Li2AsPS6 (Cm), +3% biaxial strain in the (100) plane, other dimensions held by PBE → calculated band-gap energy 1.34 eV
Pb<sub>2</sub>CdTe<sub>3</sub> (P-3m1) by MACE-MPA-0 (machine-learned potential) → stiffness matrix element C44 18.71 GPa, Poisson's ratio (Voigt–Reuss–Hill average) 0.333, longitudinal sound speed in the polycrystalline material 2.847 km/s, transverse sound velocity v<sub>t</sub> of the polycrystalline aggregate 1.426 km/s, θ<sub>D</sub> from the mean sound velocity 148.4 K